Simulation summary

Crystal & Symmetry & System & Method & Remark & Result \\
\hline
La2RhSe & R-3m & - & DFT-HSE06 & - & ΔH_f -1.49 eV/atom \\
AuCu2In3Ni3Pd3 & P-1 & - & SevenNet-0 (machine-learned potential) & doubtful: it relaxed to a cell whose proportions differ from the given one's by over 8% & G_Hill 26.75 GPa; modulus of elasticity (Hill average) 75.43 GPa; highest Gamma-point phonon wavenumber of the calculated cell 211.1 cm⁻¹; energy relative to the composition-weighted average of PdNiAuIn and PdNiCuIn in their Pmmm forms 4.160 meV/atom; Voigt-Reuss-Hill Poisson ratio ν_VRH 0.410; longitudinal acoustic velocity (polycrystalline average) 4.054 km s⁻¹ \\
Si13Sn & R3m & - & PET-OMat-S (machine-learned potential) & - & V/N 21.3 Å^3/atom \\
Al2Ga2La & I4/mmm & - & DFT (LDA) & - & N(E) within ~0.2 eV of E_F 0.427 states/eV per atom \\
F6SSr & C2 & - & HSE06+BSE & - & electron–hole binding energy of the lowest direct excitonic state 2.302 eV; energy of the first bright exciton 4.027 eV; refractive index at λ = 589 nm from the Bethe–Salpeter equation 1.657 \\
Pt5Zn & C2/m & - & DFT (LDA) & - & calculated band-gap energy 0.00 eV \\
AlCu4GaS6 & Cm & biaxially strained by +2.4% in the (001) plane, cell otherwise fixed & HISS & - & calculated band-gap energy 0.00 eV \\
GeSi3TiW & P4/mmm & - & DFT-HSE06 & - & calculated band-gap energy 0.00 eV \\